First-principles data

TiSi₂(001) (C54, bare) vs. SiO₂ (amorphous, 4.1 OH/nm²), initial uptake of dicarbonyl(methylcyclopentadienyl)(nitrosyl)molybdenum with no inhibitor, precursor at 10 Pa by transition-state theory on optB88-vdW//r²SCAN+rVV10 (no better than guessing on published processes) (remark: r2SCAN+rVV10 missed its lab check on sticking probabilities; first steps on ideal surfaces, not a film's selectivity; one patch of a glass that a learned potential made; the slab has a lower form; this approach missed its lab check on selectivity; uptake on TiSi2(001) may be too high) -> base-10 logarithm of the TiSi₂(001)-to-SiO₂ uptake rate ratio at 250 °C 9.9, base-10 logarithm of the TiSi₂(001)-to-SiO₂ uptake rate ratio at 350 °C 9.1